Calculated properties

* reaction Mo(N(CH3)2)3* → Mo(N(CH3)2)2* + N(CH3)2* on Mo(110): optB88-vdW//rev-vdW-DF2 (remark: this method puts whole depositions too far uphill) reaction energy with each species adsorbed separately -0.78 eV
* amorphous Al2SiO5, reaction Al-O + HF → Al-F + H-O of one molecule with one Al-O bond, at one 1.7 Å bond picked for a low transition state and for a low product, with the attacked Al bonded to 4 O, and the leaving O to 2 Al at an angle of 126° to the bond, before the molecule comes: r2SCAN+rVV10 (remark: a learned potential made the glass) atoms-in-molecules (AIM) charge on the Al undergoing attack 2.48 e, q_Bader(leaving O) -1.62 e